DFT results

At the r2SCAN+rVV10 level, a 2D sheet of gamma-palladium dichloride [#14] (4-layer) shows a mh* (harmonic average over directions) of 1.280 mₑ.